First-principles data

monoclinic zirconia, Cl_O defect, charge +1, on the O site with 3 Zr at 2.05 to 2.16 Å, atom: O with 4 Zr at 2.05 to 2.29 Å, 4.4 Å from the defect / PBEsol ΔSCF on r²SCAN geometries (remark: such values missed their lab check) / O 1s binding energy shift with respect to the corresponding site in the pristine bulk 0.54 eV / O 1s BE shift referenced to the mean over O sites in the pristine host 0.76 eV
β-Si₃N₄(0001) termination carrying 6.0 NH₂ + 6.0 NH per nm², surface N atom (bonded to 2 H and 2 Si; donating 2 H bonds to N; 1.4 Å below the adsorbate-free surface's top heavy atom) beside the adsorbed product of the step N-MoCl4* + N2H4 → N-MoCl3(NHNH2)* + HCl (earlier: MoCl5 binds at N-H and loses Cl as HCl), coverage = 0.67/nm2 / r²SCAN ΔSCF on r²SCAN+rVV10 geometries (remark: its lab check passed, but had no case like this; the product may have lower forms) / N 1s binding energy (referenced to the vacuum level of the adsorbate-free surface, calibrated to one measured line) 402.83 eV / binding energy offset of the nitrogen 1s photoemission peak from the substrate's own peak 2.41 eV / initial-state component of the N 1s binding energy shift with respect to the substrate line 1.97 eV / final-state component of the N 1s CLS (referenced to the substrate line) 0.44 eV
P63mc 4H-SiC with 2.78% Ga occupancy of the C sublattice (1.3×10²¹ cm⁻³), periodic supercell, dopant charge state q = 0, h site next to 4 Si, undoped r2SCAN cell parameters, site point group 3m, SOC not included / r²SCAN (remark: not checked against measurements; another form is close in energy, and other methods may prefer it; the valence band edge is ill-defined) / calculated mean energy of the second-lowest minority-spin impurity band in the gap (above the valence band edge) 0.93 eV / calculated bottom of the second-lowest minority-spin impurity band in the gap (above the valence band edge) 0.68 eV / calculated top of the second-lowest minority-spin impurity band in the gap (above the valence band edge) 1.64 eV / filling of the second-lowest minority-spin impurity band in the gap 81 % / share on Ga of the second-lowest minority-spin impurity band in the gap 31 % / neighbor-atom character around Ga of the second-lowest in-gap impurity band in the minority-spin channel 26 %
reaction Hf(N(CH3)2)(NH)* → Hf(N(CH3)2)N* + H* on Hf/N-terminated HfN(100) / r²SCAN+rVV10//rev-vdW-DF2 (remark: the same calculation in rev-vdW-DF2 missed its lab check; the program warned about an electronic state; the barrier may be too low, as DFT didn't follow the whole path) / forward barrier Ea,fwd, referenced to the adsorbed reactant 1.21 eV
aqueous cleavage of the Si-N bond of SiCl(OH)2-NHSiH3 (a cluster model of nitride with leftover Cl) by HF, microsolvated by 3 extra waters, 1 mol/L etchant, associative route / ωB97M-V/SMD//B3LYP-D4 (remark: this method missed its lab check) / Gibbs free energy of the reactant complex relative to the separated reactants at 25 °C 18.7 kJ/mol / relative Gibbs free energy of TS1 (Si-F bond forming and 2 H transfers, 25 °C, separated reactants set to zero) 42.8 kJ/mol / G_rel of the 1st intermediate (adduct, T = 25 °C, referenced to separated reactants) 13.2 kJ/mol / second-intermediate free energy referenced to the free reactants (adduct, 25 °C) -17.2 kJ/mol / Gibbs free energy of TS3 (Si-N bond cleavage) relative to the separated reactants at 25 °C -3.1 kJ/mol / Gibbs free energy of the product complex relative to the separated reactants at 25 °C -52.3 kJ/mol
heavily doped Si (Fd-3m) with In substituting for 1.56% of the host atoms (7.7×10²⁰ cm⁻³), neutral dopants arranged periodically, fixed undoped r2SCAN cell, without spin-orbit interaction / LAK on r²SCAN geometries (remark: the same calculation in HSE06 missed its lab check) / rigid-band m*_opt of the dopant-free host at matched hole concentration 0.380 mₑ / unscreened plasma energy of the undoped host in the rigid-band approximation at the same hole concentration 1.68 eV
yttrium monosilicide (YSi) (Cmcm), Y_Si-V_Si pair / r²SCAN (remark: not checked against measurements; uses lower magnetic states in which it wasn't relaxed) / complex binding energy for Si vacancy and Y on Si's site (> 0 is attractive) 1.58 eV
gaseous WH2Cl3, name: trichlorodihydridotungsten / binary-encounter-Bethe (BEB) theory on Hartree-Fock orbitals with an ωB97M-V threshold (remark: not checked against measurements; Hartree-Fock's electronic state may differ from DFT's; a structure keeps a stray imaginary mode) / peak value of the total electron ionisation cross-section Q_ion 14.1 Å² / electron energy at the peak of the ionisation cross section 72 eV
C₆H₆ adsorbate on the silicon-terminated (112) face of tetragonal-phase WSi₂ / rev-vdW-DF2 / minimum bond length from adsorbed-species carbon to surface silicon 2.01 Å / maximum C–C bond distance in the adsorbate 1.49 Å
elementary step CHCHCCH* + O* → CHCCHC* + OH* on Ru(101̄1) / rev-vdW-DF2 (remark: this method missed its lab check) / ΔE‡ from the separately adsorbed reactants 1.42 eV
a-Al₂O₃ (7.2 OH/nm²), Cl atom (in Cl3Hf; bonded to Hf, and to Al of the surface) of the adsorbed product of the step O-H* + HfCl4 → O-HfCl3* + HCl, coverage = 0.90/nm2 / r²SCAN on r²SCAN+rVV10 geometries (remark: one small patch, and a learned potential made the glass; the surface is metastable, as it has a lower form; the product may have lower forms) / ground-state q_Bader(Cl) -0.75 e / atoms-in-molecules (AIM) charge on Cl with the core vacancy present and its charge counted 0.01 e / extra electrons in the adsorbate's Bader volumes with the core hole relative to the ground state (overestimate of charge transfer) 0.16
Lu₃Cu₄Ge₄ (Immm), structure optimized with r2SCAN, axes chosen so that c > b > a / r²SCAN + Boltzmann transport with a constant mean free path (remark: this method missed its lab check; so anisotropic that a polycrystal's value can lie far from the mean) / nH(295 K) from the magnitude of the mean Hall coefficient 0.923 ×10²² cm⁻³ / Hall mobility at 295 K divided by the mean free path in nm 2.27 cm2/V·s
a-HfO₂ (6.7 OH/nm²), tetrakis(dimethylamido)hafnium adsorbed on a full inhibitor layer of methanesulfonic acid (bound by MeSO3H + OH* → CH3SO3* + H2O; 4.2 per nm²), 1.19 nm² supercell / rev-vdW-DF2//r²SCAN+rVV10 (remark: not checked against measurements; one patch of a glass that a learned potential made) / molecular E_ads, negative for exothermic adsorption -0.76 eV
a-InGaZnO₄ cooled at a rate of 270 × 10¹² K/s, Ga atom (bonded to 5 O; to 6 O without the defect; 2.25 Å from the defect) at interstitial H (charge -1; as a hydroxyl; nearest metals Ga at 2.2 Å, Ga at 2.3 Å, Ga at 2.6 Å, Zn at 2.7 Å and Ga at 2.8 Å) / LAK on r²SCAN geometries (remark: such values missed their lab check; a learned potential made the glass; metals trap two of the electrons, and in HSE06 such forms are almost never as stable as charge +1; includes a lasting rearrangement of the glass) / gallium-71 quadrupolar coupling C_Q 17.3 MHz
single Ru adatom on the Mo(110) surface whose outermost layer is one-quarter Mg / RPBE (remark: the same calculation in r2SCAN+rVV10 missed its lab check on metal adatoms; the added element's arrangement is assumed) / adsorption energy referenced to the isolated gas-phase atom (negative if bound) -5.842 eV
amorphous phase of In-Ga-Zn-O with 5:1:6 cation stoichiometry, O atom (bonded to 2 In and 2 Zn; 2.52 Å from the defect) at an O vacancy (charge 0; the missing O was bonded to 2 In and 2 Zn; nearest metals In at 1.6 Å, Zn at 1.8 Å, Zn at 2.1 Å, In at 2.3 Å and Ga at 3.7 Å) / LAK on r²SCAN geometries (remark: such values missed their lab check; a learned potential made the glass) / ¹⁷O quadrupole coupling constant (C_Q) -2.28 MHz